rev-vdW-DF2 run on reaction Ru(cyclo[CH2CHCHCHCHCH])(cymene)* → Ru(cymene)* + cyclo[CH2CHCHCHCHCH]* on Ru(10-15), cymene: p-cymene finished: d(Ru–C) at the transition state for the bond being cleaved = 3.14 Å, ν_imag of the transition state (magnitude, slab frozen) = 94 cm⁻¹, net Bader charge of the adsorbate at the transition state = -0.63 e, ZPE correction to the forward barrier = 0.00 eV